{"formula": "MnFe3PdNi5", "sg": "#25", "xc": "LDA", "remark": "doubtful: it includes the strain energy of another functional's geometry", "mixing energy relative to Fe4PdNi5 and Mn4PdNi5 in the Pmmm structure [meV per atom]": -3.804}